Simulation summary

Q: What does DFT (r2SCAN) give for cubic silicon in #227 (in uniaxial strain normal to (111), lateral lattice held)?
A: The length of the most stretched Si–Si bond at 0% tensile strain is 2.356 Å, the length of the most stretched Si–Si bond at 1.2% tensile strain is 2.375 Å, the length of the most stretched Si–Si bond at 3% tensile strain is 2.406 Å, the length of the most stretched Si–Si bond at 6% tensile strain is 2.463 Å, the length of the most stretched Si–Si bond at 9% tensile strain is 2.527 Å and the length of the most stretched Si–Si bond at 12% tensile strain is 2.600 Å.

Task: estimate the DFT (r2SCAN) result for CoSi2 in Fm-3m (fluorite-type structure, under a constant hydrostatic pressure of 4 GPa, in tension along [100], other stresses relaxed, stress and strain counted from the hydrostatic state) (remark: run without spin, though a magnetic state lies lower at the highest stress).
Answer: length of the most stretched Si–Si bond at 0% tensile strain 2.639 Å, length of the most stretched Si–Si bond at 1% tensile strain 2.666 Å, length of the most stretched Si–Si bond at 2.5% tensile strain 2.705 Å, length of the most stretched Si–Si bond at 5% tensile strain 2.771 Å, length of the most stretched Si–Si bond at 7.5% tensile strain 2.837 Å and length of the most stretched Si–Si bond at 10% tensile strain 2.903 Å